{"formula": "orthorhombic HfTa2Sn3", "sg": "Fmmm", "xc": "r²SCAN", "energy above the convex hull of competing phases [meV per atom]": -15, "DOS at the Fermi level [per eV per atom]": 0.20}